{"compound": "cubic scandium sesquioxide", "space_group": "Ia-3", "system": "(N_O–Zr_Sc) defect complex, most stable configuration of each charge state", "method": "DFT (r2SCAN)", "remark": "not checked against measurements", "V_rel (q = 0) [Å³]": 3.8, "lowest (most negative or least positive) strain derivative of the formation energy among defect orientations, (001) biaxial tension, q = 0 [meV/%]": -51, "maximum dE_f/dε over defect orientations for biaxial tensile strain in the (001) plane, charge state 0 [meV/%]": -42, "minimum ∂E_form/∂ε over orientations, uniaxial tension along [110] with lateral relaxation, charge state 0 [meV/%]": -30, "highest slope of formation energy vs. tensile strain among defect orientations, uniaxial stress along [110], charge 0 [meV/%]": -8}